crystal & space group & functional & computed optical gap by G0W0 and the Bethe-Salpeter equation [eV] & energy of the lowest direct exciton by G0W0 and the Bethe-Salpeter equation [eV] & computed binding energy of the exciton that the optical gap counts [eV] \\
\hline
Li4Si3(BF4)4F12 & I-43m & G0W0 with the Bethe-Salpeter equation (from r2SCAN) & 11.18 & 11.21 & 2.12 \\